DFT results

| crystal | system | theory | remark | quadrupolar coupling C_Q(²H) [MHz] | electric-field-gradient (EFG) asymmetry η |
|---|---|---|---|---|---|
| a-InGaZnO₄ at a low density of 5.24 g/cm³ | H atom (of a hydroxyl; nearest O at 0.963 and 2.64 Å; its O has Zn at 1.95 Å (which has 4 O), In at 2.19 Å (6 O)) at interstitial H (charge -1; as a hydroxyl; nearest metals Zn at 2.5 Å, Ga at 2.7 Å, In at 2.9 Å, Ga at 3.3 Å and Ga at 3.6 Å) | LAK on r2SCAN geometries | such values missed their lab check, which had only other elements; a learned potential made the glass; metals trap two of the electrons, and in HSE06 such forms are almost never as stable as charge +1; includes a lasting rearrangement of the glass | 0.314 | 0.07 |